KTl3Br4 (Pm-3m); HSE (remark: doubtful: it includes the strain energy of another functional's geometry); energy of mixing from KBr and TlBr in the Fm-3m structure: -3.248 meV/atom